Computed values

HSE06 hybrid DFT gives the (V_{O} + Ge_{Zr}) complex in monoclinic zirconia (charge +1, spin 1/2, on the O site with 3 Zr at a mean 2.09 Å, about C1 symmetry, nucleus: O with 1 Ge at 1.96 Å and 2 Zr at 2.09 to 2.11 Å, 1.96 Å from the atom with the most spin) (remark: this charge is never the stable one) an isotropic hyperfine interaction with the oxygen-17 nucleus of -58.2 MHz, an anisotropic part b of the ¹⁷O hyperfine interaction (A∥ = a_iso + 2b) of -17.5 MHz, an electric quadrupole interaction constant eQV_zz/h of O-17 of -2.89 MHz, a η_Q of 0.34, a net spin within the atom's Voronoi cell of 0.113 electrons and a site-projected net spin of s character (PAW sphere) of 0.007 electrons.
DD-PBE0 on HSE06 geometries gives the (N_{O} + Ca_{Hf}) complex in m-hafnium oxide (charge -2, spin 1/2, on the O site with 4 Hf at a mean 2.20 Å, about C1 symmetry, nucleus: O with 4 Hf at 2.11 to 2.30 Å, 2.6 Å from the atom with the most spin) an isotropic hyperfine interaction with the oxygen-17 nucleus of -12.1 MHz, an anisotropic part b of the ¹⁷O hyperfine interaction (A∥ = a_iso + 2b) of -4.63 MHz and a net spin within the atom's Voronoi cell of 0.026 electrons.
HSE06 hybrid DFT predicts that the (Si_{Ga} + Fe_{Ga}) complex in monoclinic gallium oxide (charge +1, spin 5/2, on the Ga site with 4 O at a mean 1.84 Å and the Ga site with 6 O at a mean 2.00 Å, about Cs symmetry, nucleus: O with 1 Si at 1.65 Å and 1 Fe at 2.10 Å, 2.1 Å from the atom with the most spin) has an isotropic hyperfine interaction with the oxygen-17 nucleus of -9.75 MHz, an anisotropic part b of the ¹⁷O hyperfine interaction (A∥ = a_iso + 2b) of -2.43 MHz, an electric quadrupole interaction constant eQV_zz/h of O-17 of -3.51 MHz, a η_Q of 0.09, a net spin within the atom's Voronoi cell of 0.066 electrons and a site-projected net spin of s character (PAW sphere) of 0.006 electrons.
r2SCAN on HSE06 geometries gives Sr on Hf's site in HfZrO4 [Pc] (polar orthorhombic phase, Hf and Zr in alternate (001) planes, charge -1, spin 1/2, about C1 symmetry, nucleus: O with 1 O at 2.08 Å, 2 Zr at 2.19 to 2.35 Å and 2 Hf at 2.20 to 2.25 Å, 2.08 Å from the atom with the most spin) (remark: this charge is never the stable one; in a test radical the isotropic part was over 25% off the all-electron value) an isotropic hyperfine interaction with the oxygen-17 nucleus of -87.5 MHz and an anisotropic part b of the ¹⁷O hyperfine interaction (A∥ = a_iso + 2b) of -58.3 MHz.
DD-PBE0 on HSE06 geometries gives the (Y_{Al} + Y_{Al}) complex in α-alumina (charge +1, spin 1/2, about C1 symmetry, nucleus: O with 2 Al at 1.87 to 1.95 Å and 2 Y at 2.13 to 2.24 Å, 2.23 Å from the atom with the most spin) an isotropic hyperfine interaction with the oxygen-17 nucleus of -64.1 MHz, an anisotropic part b of the ¹⁷O hyperfine interaction (A∥ = a_iso + 2b) of -47.0 MHz, an electric quadrupole interaction constant eQV_zz/h of O-17 of -4.57 MHz and a net spin within the atom's Voronoi cell of 0.276 electrons.
DD-PBE0 on HSE06 geometries gives the (F_{O} + Al_{Si}) complex in hafnon (hafnium silicate) (charge +1, spin 1/2, about C1 symmetry, nucleus: O with 1 Si at 1.63 Å and 2 Hf at 2.11 to 2.32 Å, 2.79 Å from the atom with the most spin) an isotropic hyperfine interaction with the oxygen-17 nucleus of -5.24 MHz, an anisotropic part b of the ¹⁷O hyperfine interaction (A∥ = a_iso + 2b) of -5.99 MHz, an electric quadrupole interaction constant eQV_zz/h of O-17 of 2.98 MHz and a net spin within the atom's Voronoi cell of 0.032 electrons.
DD-PBE0 on HSE06 geometries predicts that the point defect Rh_{Ti} in rutile titanium dioxide [P4₂/mnm, #136] (charge +2, spin 3/2, about C2 symmetry, nucleus: O with 3 Ti at 1.95 to 1.98 Å, 3.53 Å from the atom with the most spin, mean of 4 alike) (remark: the ground state is unsure) has an isotropic hyperfine interaction with the oxygen-17 nucleus of -0.99 MHz, an anisotropic part b of the ¹⁷O hyperfine interaction (A∥ = a_iso + 2b) of -0.72 MHz, an electric quadrupole interaction constant eQV_zz/h of O-17 of 1.58 MHz and a net spin within the atom's Voronoi cell of 0.018 electrons.